Calculated properties

When Ir2 La2 Ni1 Ru1 in C2/m is calculated with vdW-DF-C09 (remark: doubtful: it includes the strain energy of another functional's geometry), the energy of mixing from La2Ru3Ni and La2Ir3Ni in the R-3m structure is 5.031 meV/atom.